Calculated properties

With MS2, we obtain for YTa3O9 (P2_1/m) a ρ of 8.03 g/cm^3.